Calculated properties

With mBEEF, we obtain for CuSiO3 (space group Pmma) (remark: not the ground state) a net magnetic moment of 0.2 μB/atom.